| compound | space group | case | method | remark | result |
|---|---|---|---|---|---|
| IrCuZn6 | #25 | nickel-on-copper substitution (Ni_Cu), on 1 of 4 sublattice sites | hybrid DFT (HSE06) | - | N(E) within ~0.4 eV of EF 0.236 states/eV per atom |
| CaRh4P3 | P4/mmm | neutral P-on-Ca antisite, 32-atom cell | rev-vdW-DF2 | - | N(E) within ~0.4 eV of EF 0.399 states/eV per atom |
| Ba2AgGa3 | Fmmm | Hf substituting for Ba (next to 2 Ag and 10 Ga), 1 in 8 | hybrid DFT (HSE06) | - | N(E) within ~0.4 eV of EF 0.402 states/eV per atom |
| BaPtZnIn | #160 | iron-on-platinum substitution (Fe_Pt), on 1 of 8 sublattice sites | BEEF-vdW | - | N(E) within ~0.4 eV of EF 0.614 states/eV per atom; spin polarisation near the Fermi level -9.44 %; net spin magnetisation per cell 2.371 Bohr magnetons; largest atomic spin magnetic moment 2.505 Bohr magnetons |
| ScNiSn | #216 | - | DFT (PBEsol) | - | N(E) within ~0.4 eV of EF 0.947 states/eV per atom |
| TiNi12Sb3 | #123 | gold-on-nickel substitution (Au_Ni) (site 2 of 5), 4.17% Au substitution | OFR2 | - | N(E) within ~0.4 eV of EF 0.731 states/eV per atom |
| Ru2Sn3Pb | #42 | - | DFT (PBEsol) | - | N(E) within ~0.4 eV of EF 0.719 states/eV per atom; G_Hill 62.77 GPa; E_Hill 161.8 GPa; maximum phonon frequency at Γ (simulation cell) 220.9 1/cm; mixing energy relative to RuSn2 and RuPb2 in the I4/mcm structure 12.48 meV atom⁻¹; νH 0.289 |
| CuCoNiS4 | #74 | neutral sulfur vacancy (V_S) (next to 2 Co, 1 Cu and 1 Ni), 28-site supercell | DFT (PBEsol) | - | N(E) within ~0.4 eV of EF 0.448 states/eV per atom |
| MgIn8 | #139 | zinc-on-magnesium substitution (Zn_Mg), on 1 of 4 sublattice sites | HISS | doubtful | N(E) within ~0.4 eV of EF 0.403 states/eV per atom |
| Cu3Zn | #139 | - | hybrid DFT (HSE06) | - | N(E) within ~0.4 eV of EF 0.217 states/eV per atom |
| Ba2SrReO6 | #12 | neutral barium vacancy (V_Ba), 30-site supercell | DFT (r2SCAN) | - | N(E) within ~0.4 eV of EF 0.380 states/eV per atom |
| ScNi5Ga7 | #44 | silicon-on-gallium substitution (Si_Ga) (next to 7 Ga, 6 Ni and 1 Sc), 7.14% Si substitution | DFT (PBEsol) | doubtful: the average over energy may be far from the value at the Fermi level itself, and can even change the other way | N(E) within ~0.4 eV of EF 0.480 states/eV per atom |
| Ni3Cu2Ga | #65 | neutral gallium-on-copper antisite defect (Ga_Cu), 36-site supercell | DFT (r2SCAN) | - | N(E) within ~0.4 eV of EF 0.564 states/eV per atom |
| MgZrGa6 | P4/mmm | Hg substituting for Ga (site 2 of 2), 1 in 24 | BEEF-vdW | - | N(E) within ~0.4 eV of EF 0.383 states/eV per atom |
| D019 WIr3 | - | palladium-on-tungsten substitution (Pd_W), on 1 of 6 sublattice sites | DFT (PBEsol) | - | N(E) within ~0.4 eV of EF 0.686 states/eV per atom |
| MAX-phase Ti2GaC | - | iron-on-gallium substitution (Fe_Ga), on 1 of 8 sublattice sites | BEEF-vdW | - | N(E) within ~0.4 eV of EF 0.514 states/eV per atom; spin polarisation near the Fermi level -4.33 %; largest atomic spin magnetic moment 2.403 Bohr magnetons |